Simulation summary

| compound | space group | functional | result |
|---|---|---|---|
| Na2MgMoO5 | P4/nmm | r2SCAN meta-GGA | magnetic moment 0.00 μB/atom |
| SrYMnFeO6 | P-1 | r2SCAN+U | density 5.67 g/cm³; energy above competing phases 12 meV/atom |
| Np2Ru2Sn | P4/mbm | DFT (PBE) | density 13.10 g/cm³; energy above competing phases 22 meV/atom; cohesive energy 5.53 eV/atom; states at Fermi level 2.44 per eV per atom |
| U2CS | C2/m | r2SCAN meta-GGA | theoretical band gap 0.00 eV |